Calculated properties

Compound	Space group	Theory	Cell length a [angstrom]	b [angstrom]	Unit-cell edge length c [angstrom]	Mass density [g/cm³]	Average nearest-neighbour interatomic distance [angstrom]	Lattice angle β of the conventional cell [°]
CoNiSnS₄	Cm, monoclinic	DFT-PBEsol	11.59	3.524	6.242	4.877	2.236	103.0